Formula & Space group & Functional & Remark & net spin moment [μB per atom] \\
\hline
Cd5TeS4 & Cm & DFT-HSE06 & - & 0.0 \\
ZrNb3C4 & R-3m & DFT-r2SCAN & - & 0.0 \\
BaNi2Sb2 & C2/m & DFT-r2SCAN & - & 0.0 \\
Ho5Tl4 & P63/mcm & DFT-r2SCAN & 4f moments left out; the magnetic order is undecided & 0.0 \\
NdRhGe & Pnma & DFT-r2SCAN & 4f moments left out & 0.0 \\
La2NiIr2 & Immm & DFT-r2SCAN & - & 0.0 \\
MnFe5Co6 & Immm & DFT-r2SCAN & - & 2.4 \\
CuPbAs & P-6m2 & DFT-r2SCAN & - & 0.0 \\
La24Ti7SbO48 & Cm & DFT-HSE06 & the magnetic order is undecided & 0.0 \\
Au6CdZn3 & P21/m & DFT-r2SCAN & - & 0.0 \\
BaPb4Zr2Ti3O15 & Pm & DFT-HSE06 & - & 0.0 \\
Sb4(CO4)(PO4)3 & Cm & vdW-DF-cx & - & 0.0 \\
Sc2TiRh5B2 & P4/mbm & DFT-r2SCAN & - & 0.0 \\
Mn6Si2B & P-62m & DFT-PBEsol & the magnetic order is undecided & 0.0 \\
MoBe4Cd3Sn8P16 & I-4 & r2SCANh & - & 0.0 \\
Li4Ni3Fe3Sn2O16 & Cm & r2SCAN+U & - & 0.4 \\
Ba4Sb2O & I4mm & r2SCAN+rVV10 & - & 0.0 \\
CaPdIn4 & Cmcm & DFT-r2SCAN & - & 0.0 \\
CaGeF6 & R-3 & r2SCAN+rVV10 & - & 0.0 \\
ZnTeO4 & P21/c & DFT-r2SCAN & - & 0.0 \\
NbW7 & Im-3m & DFT-r2SCAN & - & 0.0 \\
RbInMo6Se6 & P-6 & DFT-r2SCAN & - & 0.0 \\
Ba2Zn2P3 & C2/m & r2SCAN+rVV10 & - & 0.0 \\
Sc2Mo & Cmcm & DFT-r2SCAN & - & 0.0 \\
WIrB4 & P-6m2 & DFT-r2SCAN & - & 0.0 \\
Mn16O31N & Fmm2 & r2SCAN+U & - & 0.1 \\
gamma-Ca2SiO4 & - & DFT-HSE06 & - & 0.0 \\
Sc3TlB & Pm-3m & DFT-r2SCAN & - & 0.0 \\
Ca2PdAl3 & Cm & DFT-r2SCAN & - & 0.0 \\
HfZr2SnO8 & P2 & DFT-r2SCAN & - & 0.0 \\
Rb2ZnSnSe4 & I-42m & DFT-r2SCAN & - & 0.0 \\
Dy6WO12 & R-3 & DFT-r2SCAN & 4f moments left out & 0.0 \\